Computed values

At the DFT-r2SCAN level, Ti2AgAs3 (P-4m2) shows an electronic DOS in a window of about ±0.2 eV centered on the Fermi energy of 0.463 states/eV per atom. According to LDA (VWN), Pd2Pt (Cmcm) has an electronic DOS in a window of about ±0.2 eV centered on the Fermi energy of 1.964 states/eV per atom. According to TPSS, Al2VTi3C2 (P3m1) (remark: doubtful: the average over energy may be far from the value at the Fermi level itself, and can even change the other way) has an electronic DOS in a window of about ±0.2 eV centered on the Fermi energy of 0.429 states/eV per atom. At the rev-vdW-DF2 level, Pt4CrHf (Pmmm) (remark: not the ground state) shows an electronic DOS in a window of about ±0.2 eV centered on the Fermi energy of 0.710 states/eV per atom, a near-EF spin polarization of 18.18 % and a maximum local spin moment of 1.963 Bohr magnetons. At the LAK level, GaPtCoTi (I-4m2) (at 4 GPa) shows an electronic DOS in a window of about ±0.2 eV centered on the Fermi energy of 0.185 states/eV per atom and a mean Fermi velocity ⟨vF⟩ of 3.355 10⁵ m/s. At the HSE06+D3(BJ) level, In3Te4 (R-3m) (uniaxial [1-100] strain of +1.5%) shows an electronic DOS in a window of about ±0.2 eV centered on the Fermi energy of 0.175 states/eV per atom, a total energy per atom referenced to zero strain of 1.319 meV/atom and a uniaxial normal stress (compression negative) of 0.948 GPa. At the DFT (LDA) level, Mg2ScAl (P4/mmm) shows an electronic DOS in a window of about ±0.2 eV centered on the Fermi energy of 0.576 states/eV per atom and a mean Fermi velocity ⟨vF⟩ of 5.213 10⁵ m/s. According to r2SCAN+rVV10, HfFe4Pd (F-43m) (+4.5% shear strain between [110] and [001]) has an electronic DOS in a window of about ±0.2 eV centered on the Fermi energy of 0.712 states/eV per atom, a near-EF spin polarization of -65.41 %, a maximum local spin moment of 2.661 Bohr magnetons, a total energy per atom referenced to zero strain of 8.194 meV/atom and a τ_shear of 4.376 GPa. At the SCAN level, InCu2Rh (P4/mmm) shows an electronic DOS in a window of about ±0.2 eV centered on the Fermi energy of 0.228 states/eV per atom and a mean Fermi velocity ⟨vF⟩ of 6.961 10⁵ m/s. According to WC+SOC, Ti2NbPd (Fm-3m) has an electronic DOS in a window of about ±0.2 eV centered on the Fermi energy of 1.084 states/eV per atom and a mean Fermi velocity ⟨vF⟩ of 2.637 10⁵ m/s. At the r2SCAN+D3(BJ)-ATM level, ordered ZrS0.5Se0.5Te (P3m1) (uniaxial [11-20] strain of -0.5%) shows an electronic DOS in a window of about ±0.2 eV centered on the Fermi energy of 0.131 states/eV per atom, a total energy per atom referenced to zero strain of 0.201 meV/atom and a uniaxial normal stress (compression negative) of -0.424 GPa. According to DFT-PBEsol, Mo2Si (I4/mcm) (shear strain of +3.6% between the [100] and [001] directions) has an electronic DOS in a window of about ±0.2 eV centered on the Fermi energy of 0.786 states/eV per atom, a total energy per atom referenced to zero strain of 8.479 meV/atom and a τ_shear of 5.312 GPa. According to DFT (LDA), ZnAu4In3 (P4/mmm) (in the unit cell of Mg3Au4Zn) has an electronic DOS in a window of about ±0.2 eV centered on the Fermi energy of 0.319 states/eV per atom. At the r2SCAN+rVV10 level, Cd3Ni2Zr (P6/mmm) shows an electronic DOS in a window of about ±0.2 eV centered on the Fermi energy of 0.717 states/eV per atom. According to DFT-r2SCAN, MgYPdAg (F-43m) has an electronic DOS in a window of about ±0.2 eV centered on the Fermi energy of 0.621 states/eV per atom, a mean Fermi velocity ⟨vF⟩ of 6.241 10⁵ m/s, a Voigt–Reuss–Hill shear modulus of 17.75 GPa, a Hill-averaged Young's modulus of 49.72 GPa, a single-crystal elastic constant C11 of 111.5 GPa and a single-crystal elastic constant C12 of 68.73 GPa. At the revTPSS level, BiInScO2 (I4mm) ((001) in-plane biaxial strain of -1.2%) shows an electronic DOS in a window of about ±0.2 eV centered on the Fermi energy of 0.201 states/eV per atom. According to HSE03, YSc2Ba (P4/mmm) has an electronic DOS in a window of about ±0.2 eV centered on the Fermi energy of 1.663 states/eV per atom and a mean Fermi velocity ⟨vF⟩ of 1.882 10⁵ m/s. At the DFT-HSE06 level, Ir2Nb3Ti3 (R32) shows an electronic DOS in a window of about ±0.2 eV centered on the Fermi energy of 0.526 states/eV per atom. At the DFT-HSE06 level, AlP2 (P6/mmm) (remark: doubtful: the k-mesh, or the interpolation on it, may be too coarse) shows an electronic DOS in a window of about ±0.2 eV centered on the Fermi energy of 0.323 states/eV per atom. At the DFT (LDA) level, CuBaAs2 (Cmcm) (-1.5% biaxial strain in (001), no Poisson relaxation) shows an electronic DOS in a window of about ±0.2 eV centered on the Fermi energy of 0.338 states/eV per atom. At the DFT-HSE06 level, α-tin (Fd-3m) (shear strain of +6.75% between the [110] and [001] directions) shows an electronic DOS in a window of about ±0.2 eV centered on the Fermi energy of 0.042 states/eV per atom. At the vdW-DF level, Zn4FeMn (P4/mmm) (uniaxial [100] strain of -0.8%) shows an electronic DOS in a window of about ±0.2 eV centered on the Fermi energy of 0.545 states/eV per atom, a near-EF spin polarization of -28.79 % and a maximum local spin moment of 3.077 Bohr magnetons. According to TM, Zn3Pd2Sc (P6/mmm) has an electronic DOS in a window of about ±0.2 eV centered on the Fermi energy of 0.577 states/eV per atom. According to MS-PBEl, BaZrAs2 (P63/mmc) has an electronic DOS in a window of about ±0.2 eV centered on the Fermi energy of 0.176 states/eV per atom.